First-principles data

HSE06@PBE run on chalcopyrite silver gallium telluride finished: computed smallest direct gap = 0.923 eV; vs measured: band gap 1.32 eV (chalcopyrite, 298 K, direct)
rev-vdW-DF2 run on YGaAl4N6 (Cm), +0.5% biaxial strain in the (001) plane (remark: doubtful) finished: hole mass (harmonic mean over directions) = 2.106 m_e
PET-OMat-S (machine-learned potential) run on orthorhombic samarium barium copper oxide, -3% equibiaxial strain in (001) finished: energy relative to the unstrained cell = 22.57 meV/atom, mean in-plane stress, positive in tension = -9.064 GPa
DFT (PBE) run on tetragonal zircon bismuth vanadate (I4_1/amd, No. 141), uniaxially strained by -2.4% along [110] finished: lowest optical phonon at the zone centre (negative if imaginary) = 63.03 cm⁻¹, mean electronic relative permittivity = 5.698, long-wavelength refractive index (mean over directions) = 2.387; vs measured: unstrained BiVO4 (phase not stated): refractive index 2.45 (at 670 nm, mean index)
PET-OMat-S (machine-learned potential) run on orthorhombic TiW2NbO8 (Cmm2, No. 35) (remark: doubtful: it relaxed to a cell whose proportions differ from the given one's by over 8%) finished: lowest optical phonon at the zone centre (negative if imaginary) = -146.1 cm⁻¹
vdW-DF-C09 run on hexagonal MoAl5 (P6_322, No. 182), uniaxially strained by -1% along [0001] finished: density of states within about 0.4 eV of the Fermi level = 0.197 states/eV per atom
DFT (PBEsol) run on orthorhombic PtPdSi (Amm2, No. 38), +0.8% equibiaxial strain in (001) finished: computed band gap = 0.00 eV
DFT (PBE) run on rhombohedral Ba2OTe (R-3m, No. 166) finished: energy of formation = -1.94 eV/atom
DFT (PBE) run on orthorhombic Cd2TiO4 (Pbam, No. 55), at the lattice parameters of Cd2SnO4 finished: mean distance to the nearest neighbour = 2.081 Å, mean distance from the Ti site to its 6 nearest neighbours = 2.034 Å
DFT (PBEsol) run on orthorhombic ordered Ge0.5Si0.5O2 (Pmn2_1, No. 31), +2.4% equibiaxial strain in (001) finished: longest distance from Ge to its first shell of neighbours = 1.950 Å, strain normal to the (001) plane = -2.284 %
DFT (PBEsol) run on monoclinic Co3Pd4Ni3 (Cm, No. 8) finished: shortest distance from Ni to its first shell of neighbours = 2.385 Å, longest distance from Ni to its first shell of neighbours = 2.695 Å
HSE06@PBE run on orthorhombic tridymite (silica) (C222_1, No. 20), uniaxially strained by -0.75% along [100] finished: computed band gap = 7.35 eV; vs measured: unstrained SiO2 (phase not stated): band gap 9.0 eV (indirect)